DFT results

Q: What does PET-MAD-S 1.6 (machine-learned potential) give for Ga3PAsSb in P3m1 (P3m1 order with 8% unlike pairs)?
A: The total energy minus that of the P3m1 configuration in which 33% of pairs are unlike is 1.910 meV per atom.

Task: estimate the PET-OMat-S (machine-learned potential) result for Sn<sub>3</sub>S<sub>2</sub>Se<sub>2</sub>Te<sub>2</sub> in P3m1 (P3m1 atomic arrangement with 0% mixed pairs) (remark: doubtful: it includes the strain energy of another functional's geometry).
Answer: total energy minus that of the P3m1 configuration in which 33% of pairs are unlike -3.549 meV per atom

Task: estimate the HSE06 result for FeCoRuGe in R3m (remark: doubtful: it includes the strain energy of another functional's geometry).
Answer: total energy minus that of the P3m1 configuration in which 33% of pairs are unlike -5.690 meV per atom

Task: estimate the PBEsol result for LiGeBiSe<sub>3</sub> in Cm.
Answer: total energy minus that of the P3m1 configuration in which 33% of pairs are unlike 12.15 meV per atom